compound; symmetry; system; method; remark; result
Sr2Zn6Ga3; -; slab cut parallel to the (10-10) plane, slab thickness of about 13 Å, indexed in the ordered cell, Ga atoms nearest the surface replaced with Tl; r²SCAN; -; E_vac − EF 3.36 eV
Ru2CoNiAl4; Cmmm; -; HSE06; -; N(E) within ~0.4 eV of EF 0.201 states/eV per atom
Ca3Cd4; Immm; -; HSE06; -; "vt (polycrystal) 1.980 km s⁻¹; Debye temperature from elastic constants 213.1 K"
BaScTe3; P-1; Y dopant on a Sc site, on 1 of 6 sublattice sites; r²SCAN; doubtful: it includes the strain energy of another functional's geometry; substitution energy E_sub -0.68 eV
ZrTiSn(100); I4/mmm; 4.0 Å thick layer; HISS; -; "N(E) within ~0.2 eV of EF 0.330 states/eV per atom; spin polarization P close to the Fermi level 20.35 %"
Y2ZnAl(110); Fm-3m; 5.0 Å thick layer; PBEsol; -; calculated band gap 0.00 eV
Y6In2C; Fm-3m; N dopant on a C site, on 1 of 4 sublattice sites; SevenNet-l3i5 (machine-learned potential); -; substitution energy E_sub -2.10 eV
CaAg3Ga2; P6/mmm; -; optB88-vdW; -; N(E) within ~0.4 eV of EF 0.407 states/eV per atom